DFT results

Q: What does AFQMC on the volume (with the RPA's size correction) give for Sr$_{2}$ZnTeO$_{6}$ in C2/m?
A: The B$_{0}$ (AFQMC) is 146.5 GPa, the V$_{0}$ (AFQMC) is 12.50 Å^3/atom and the auxiliary-field quantum Monte Carlo correction to the volume is -0.6 %.